Calculated properties

PBEsol run on In3Al2GaSe6, isolated sheet finished: avg. NN distance rNN = 2.543 angstrom, thickness excluding van der Waals radii = 5.122 angstrom, a-axis length = 6.679 angstrom, mean distance between the selenium site and the 3 closest atoms = 2.552 angstrom